{"compound": "As on Ga's site with added H near the interface of Al2O3 on cation-terminated In0.5Ga0.5As(001)", "system": "0.6 Å into the In0.5Ga0.5As from interface 1, the upper cation-terminated (001) face of In0.5Ga0.5As against Al2O3", "method": "TASK", "remark": "one site in one model; the passivant doesn't stay bonded at the defect; includes a wider rearrangement of the stack; the same calculation in HSE06 missed its lab check", "defect transition level (+1/0) above E_V of In0.5Ga0.5As [eV]": 0.63}
{"compound": "amorphous InZnO_x (In/Zn = 2/1)", "system": "Zn atom (neighbours O at 1.88, 1.91 and 2.01 Å; H at 1.93 Å; nearest metal In at 3.14 Å; 1.93 Å from the defect) at an O vacancy holding one H (charge +1; as H on metal; the missing O was bonded to 3 In and 1 Zn; nearest metals Zn at 2.0 Å, In at 2.1 Å, In at 2.2 Å, In at 2.8 Å and In at 3.5 Å)", "method": "HSE06 on r2SCAN geometries", "remark": "such values missed their lab check; a learned potential made the glass; the sign means little, as η is near 1", "⁶⁷Zn quadrupolar coupling constant C_Q [MHz]": 34.7, "asymmetry η_Q of the quadrupole coupling tensor": 0.99}
{"compound": "gas-phase dissociative ionization e⁻ + PCl2(SMe) → PCl2 + SMe⁺ (rearranged) + 2 e⁻", "method": "B2GP-PLYP-D3(BJ)//ωB97X-D3(BJ)", "remark": "not checked against measurements", "reaction threshold energy from thermochemistry at 0 K [eV]": 10.52}
{"compound": "stepped Si(001)-(2×1) with rebonded SB steps, H-terminated except at the reaction site", "system": "reaction PH2C(CH3)3(g) → PH2* + C(CH3)3* (dissociative adsorption) at two neighbouring rebonded atoms at a step's foot (bare Si and bare Si), 4.73 nm² supercell", "method": "r2SCAN+rVV10", "ZPE(adsorbed state before reaction) − ZPE(separated reactants) [eV]": 0.04, "zero-point energy correction to the reaction energy from the separated reactants to the product [eV]": -0.01}
{"compound": "amorphous InZnO_x (In/Zn = 5/1)", "system": "In atom (with a share of the trapped electrons; neighbours O at 2.16, 2.26, 2.28 and 2.29 Å; nearest metal In at 2.86 Å; 1.73 Å from the defect) at an O vacancy with one H 2.1 Å away (charge -1; as H on metal; the missing O was bonded to 3 In; the metals nearest to the vacant site are In at 1.7 Å, In at 1.8 Å, In at 2.2 Å, In at 3.6 Å and In at 3.9 Å)", "method": "LAK on r2SCAN geometries", "remark": "such values missed their lab check, which had only other elements; a learned potential made the glass; the structure isn't a minimum in HSE06; metals trap two of the electrons, and in HSE06 such forms are almost never as stable as charge +1; the sign means little, as η is near 1", "¹¹⁵In C_Q [MHz]": -175, "asymmetry η_Q of the quadrupole coupling tensor": 0.79}
{"compound": "a Si dangling bond (backed by three O) near the interface of SiO2 on Si0.75Ge0.25(110) strained to Si", "system": "4.3 Å into the amorphous SiO2 from interface 2, total charge 0, reaction: Si• + HCl → Si-Cl + H", "method": "HISS + transition-state theory with a kT/h prefactor", "remark": "one path at one site in one model; an end point may not be fully relaxed; a higher saddle may be missing; not checked against measurements", "log10 of the ZPE-corrected forward rate constant in s⁻¹ at 125 °C": 1.1, "log10 of the ZPE-corrected forward rate constant in s⁻¹ at 400 °C": 6.1, "log10 of the ZPE-corrected reverse rate constant in s⁻¹ at 125 °C": -13.0, "log10 of the ZPE-corrected reverse rate constant in s⁻¹ at 400 °C": -2.2}
{"compound": "4H-polytype SiC(0001) with every topmost Si atom bearing one OH", "system": "ordered monolayer of the aminosilane C16H37NSi (O-H* + R-SiMe2(NMe2) → O-SiMe2R* + HNMe2, R = dodecyl)", "method": "rev-vdW-DF2", "remark": "this kind of calculation missed its lab check; on the hexagonally stacked one of this polytype's two terraces; at one density or more, the reference surface relaxed to a lower form", "most stable coverage by energy per molecule (among 2.04, 2.44 and 3.05) [molecules/nm²]": 2.04}
{"compound": "amorphous In-Ga oxide (In:Ga = 1:5)", "system": "Ga atom (bonded to 5 O; to 4 O without the defect; 2.48 Å from the defect) at interstitial H (charge -1; as a hydroxyl; nearest metals Ga at 2.4 Å, Ga at 2.5 Å, In at 2.6 Å, Ga at 3.0 Å and Ga at 3.1 Å)", "method": "HSE06 on r2SCAN geometries", "remark": "such values missed their lab check; a learned potential made the glass; metals trap two of the electrons, and in HSE06 such forms are almost never as stable as charge +1", "C_Q(⁷¹Ga) [MHz]": -16.7}
{"compound": "Al diffusion along the Σ19 (331)[1-10] symmetric tilt grain boundary in fcc Cu", "method": "RPBE", "remark": "the same calculation in r2SCAN missed its lab check", "E_m of the substitutional Al–Cu vacancy pair along [1-10] [eV]": 0.38, "E_m of the substitutional Al–Cu vacancy pair along [11-6] [eV]": 0.44, "diffusion barrier of the Al interstitial or interstitialcy along [1-10] [eV]": 0.40, "diffusion barrier of the Al interstitial or interstitialcy along [11-6] [eV]": 0.53}
{"compound": "amorphous HfO2 surface at a coverage of 6.7 OH per nm²", "system": "surface Hf atom (bonded to 6 O, and to N of the adsorbate; 3.0 Å below the adsorbate-free surface's top heavy atom) beside intact adsorbed Al(NMe2)3, adsorbed at a surface density of 0.84 × 10¹⁴ per cm²", "method": "r2SCAN ΔSCF on r2SCAN+rVV10 geometries", "remark": "its lab check passed, but had no case like this; one small patch, and a learned potential made the glass; at best metastable, as a reacted form is lower; less sure for a transition metal in a compound", "Hf 4f7/2 chemical shift referenced to the substrate's own Hf 4f7/2 line [eV]": 0.37, "Hf 4f7/2 XPS shift due to initial-state effects, measured from the substrate's own peak [eV]": 0.32, "screening component of the substrate-referenced hafnium 4f7/2 binding-energy shift [eV]": 0.05}
{"compound": "TiN", "space_group": "Fm-3m", "system": "ordered Cr-for-Ti substitution (1 per 8 Ti sites), neutral Ti7CrN8 cell of symmetry Fm-3m, in tension along [100], other stresses relaxed", "method": "r2SCAN", "remark": "the structure may change to another form before the highest stress; the magnetic moment jumps along the path", "transverse strain along [010] at 7.5% tensile strain [%]": -1.2, "transverse strain along [010] at 10% tensile strain [%]": -1.6, "transverse strain along [010] at 12.5% tensile strain [%]": -1.9, "transverse strain along [010] at 15% tensile strain [%]": -2.2, "transverse strain along [010] at 17.5% tensile strain [%]": -2.5, "transverse strain along [010] at 20% tensile strain [%]": -2.8}
{"compound": "decomposition of adsorbed Ir(cyclo[C(CH2)CHCHCHCH])(1,5-cyclooctadiene) to adsorbed Ir(1,5-cyclooctadiene) and adsorbed cyclo[C(CH2)CHCHCHCH] on the (100) surface of iridium", "system": "cod: 1,5-cyclooctadiene", "method": "rev-vdW-DF2", "remark": "this method missed its lab check; an adsorbate's ring lies on the surface, and has nearly left its metal", "E_TS − E_IS, with the adsorbed reactant as initial state [eV]": 0.52}
{"compound": "gaseous Fe(iPr-amd)", "system": "name: (N,N'-diisopropylacetamidinato)iron", "method": "binary-encounter-Bethe (BEB) theory on G0W0 levels//ωB97X-D3(BJ)", "remark": "not checked against measurements; a ground state's spin is unsure", "electron-impact total ionization cross section (TICS) at 50 eV [Å²]": 29.0, "electron-impact total ionization cross section (TICS) at 70 eV [Å²]": 30.7, "electron-impact total ionization cross section (TICS) at 100 eV [Å²]": 30.1, "electron-impact total ionization cross section (TICS) at 200 eV [Å²]": 24.4, "electron-impact total ionization cross section (TICS) at 500 eV [Å²]": 14.6, "electron-impact total ionization cross section (TICS) at 1000 eV [Å²]": 8.95}
{"compound": "aqueous-phase Hf–O bond breaking by H3PO4 in the Hf(OH)3-OZr(OH)3 cluster modelling doped or mixed-composition HfO2", "system": "1 M etchant, 3 more waters treated explicitly, bond from the metal to the incoming group forms first", "method": "B3LYP-D4/C-PCM", "remark": "this method missed its lab check; the metal has fewer neighbors than in many solids, so may react far more easily than its film; the metal may hold too few waters; ωB97M-V's barriers on metals are below measured ones; forms with a further bridge, which can be much lower, were left out", "Gibbs energy change at 25 °C on going from the structure at the foot of the ωB97M-V barrier to the one at its top [kJ/mol]": 53.2}
{"compound": "amorphous multicomponent oxide with In, Ga and Zn cations in a mole ratio of 1:4:1", "system": "Ga atom (bonded to 4 O; 3.82 Å from the defect) at an O vacancy holding one H (charge -1; as H on metal; the missing O was bonded to 2 Ga and 1 Zn; nearest metals Ga at 1.5 Å, Ga at 1.5 Å, Zn at 2.1 Å, Zn at 3.5 Å and Zn at 3.6 Å)", "method": "HSE06 on r2SCAN geometries", "remark": "such values missed their lab check; a learned potential made the glass; metals trap two of the electrons, and in HSE06 such forms are almost never as stable as charge +1", "C_Q(⁷¹Ga) [MHz]": 22.5}
{"compound": "bare Cu2O(111)", "system": "etch step F2(g) → F (on 1 Cu) + F (on 3 Cu), with the surface's Cu-Cu and Cu-Cu formed, and Cu-Cu and Cu-Cu parted (F2 breaking its F-F bond), 1.24 nm² cell", "method": "RPBE//r2SCAN+rVV10", "remark": "not checked against measurements; a state is metallic, and so sensitive to the k-mesh; the surface is metastable, as it has a lower form", "energy of the product state with respect to the non-interacting reactants [eV]": -4.58}
{"compound": "product complex of the gas-phase protolysis RhCp(CO)2 + HBr → RhBr(CO)2 + CpH", "system": "singlet state", "method": "ωB97X-D3(BJ)", "Rh–C distance (bond broken in the reaction) [Å]": 2.32, "bond order (Mayer) of the Rh–C bond broken on going from reactants to products": 0.74, "H–Br distance (bond broken in the reaction) [Å]": 5.12, "bond order (Mayer) of the H–Br bond broken on going from reactants to products": 0.00, "distance between the Rh and Br atoms that become bonded in the reaction [Å]": 2.45, "Mayer bond order of the Rh–Br bond formed in the reaction": 0.72}
{"compound": "Mo(C6H6)2* → Mo(C6H6)* + C6H6* on NH-precovered Mo(110) (9.1 NH/nm²)", "system": "supercell area of 1.75 nm²", "method": "RPBE//rev-vdW-DF2", "remark": "the layer has a lower arrangement that the search missed; the barrier may be too high, as the path starts above the reactants' lowest state; the saddle has no imaginary mode on a rigid slab; any barrier to entering the layer is left out; DFT didn't follow the whole path", "apparent activation barrier, referenced to the gas-phase reactant [eV]": 2.13}
{"compound": "aqueous [Ba(C3H3O4)(H2O)8]⁺", "system": "capped square antiprismatic, singlet, ligand bound by 1 carboxyl O, protonated at carboxyl O; ligand, in any protonation state: malonate", "method": "ωB97M-V/SMD//B3LYP-D4 with no outer waters", "IAO-derived charge on the barium atom [e]": 1.82, "malonate ligand IAO charge [e]": -0.88, "average net charge per water ligand from IAO population analysis [e]": 0.01, "net atomic charge of the most positive H from IAO population analysis [e]": 0.423}
{"compound": "(001) SnF4 surface", "system": "ligand transfer F* + AlCl(CH3)2 → Cl* + AlF(CH3)2, which hands Cl to a top Sn atom (originally bonded to 6 F), 1.65 nm² supercell", "method": "HSE06-D3(BJ)//r2SCAN+rVV10", "remark": "r2SCAN+rVV10 missed its lab check on barriers; a higher saddle may lie on the way", "activation energy E_a, referenced to the adsorbed state [eV]": 0.32, "saddle-point energy relative to the separated reactants [eV]": -1.00, "barrier for the reverse step, starting from the adsorbed products [eV]": 0.64, "effective barrier including desorption, defined as the largest rise from any state to a later state [eV]": 1.06}
{"compound": "amorphous multicomponent oxide with In, Ga and Zn cations in a mole ratio of 4:1:1", "system": "O atom (bonded to 2 In and 1 Ga; 3.89 Å from the defect) at interstitial H (charge -1; as H on metal; nearest metals Zn at 1.8 Å, In at 1.8 Å, Zn at 3.2 Å, Ga at 3.4 Å and Ga at 3.7 Å)", "method": "r2SCAN", "remark": "not checked against measurements; a learned potential made the glass; usually not the lowest form at this charge; includes a lasting rearrangement of the glass; without the cell's charged background, about 0.2 eV higher per unit of positive charge; with the core hole its sign may differ", "initial-state O 1s core-level binding energy shift relative to the O average in the defect-free film [eV]": 0.24, "initial-state O 1s core-level binding energy shift relative to the same atom in the defect-free structure [eV]": 0.04}
{"compound": "RuCp2 adsorbed on bare anatase TiO2(001)", "system": "molecularly adsorbed at 0.78 per nm²", "method": "r2SCAN+rVV10", "remark": "the real surface's reconstruction is left out; the surface is metastable, as it has a lower form; a bond of the surface opens", "shortest bond from adsorbate C to surface Ti [Å]": 2.47, "largest change in carbon-carbon bond length on adsorption [Å]": 0.030, "largest Ru-C bond length change, adsorbed minus free molecule [Å]": -0.028}
{"compound": "amorphous multicomponent oxide with In, Ga and Zn cations in a mole ratio of 3:1:1", "system": "In atom (bonded to 5 O; 2.67 Å from the defect) at an O vacancy holding two H (charge +2; as one H on metal and a hydroxyl; the missing O was bonded to 1 In and 2 Ga; nearest metals Ga at 1.9 Å, Ga at 2.2 Å, In at 2.8 Å, In at 3.4 Å and In at 3.5 Å)", "method": "LAK on r2SCAN geometries", "remark": "such values missed their lab check, which had only other elements; a learned potential made the glass", "¹¹⁵In C_Q [MHz]": -271}
{"compound": "α-GaN", "system": "Li_i-Ca_Ga complex, charge +1, spin 1/2, about Cs symmetry, nucleus: N with 3 Ga at 1.96 to 2.00 Å and 1 Ca at 2.17 Å, with the most spin", "method": "HSE06", "principal component of A(¹⁴N) with the smallest absolute value [MHz]": -3.07, "principal component of A(¹⁴N) with the second-largest magnitude [MHz]": -3.12, "¹⁴N hyperfine A-tensor eigenvalue with the largest absolute value [MHz]": 106, "core spin-polarisation contribution to the ¹⁴N Fermi contact term [MHz]": -36.8}